When MnCo (space group R-3m) (-2% uniaxial strain along [11-20]) is calculated with MACE-MPA-0 (machine-learned potential), the E_strain is 3.818 meV/atom and the uniaxial stress (+ tensile, − compressive) is -5.925 GPa.